Simulation summary

rhombohedral B4C [R-3m]; vdW-DF3-opt2; elastic stiffness constant C33 523 GPa; elastic stiffness constant C44 142 GPa; elastic stiffness constant C66 191 GPa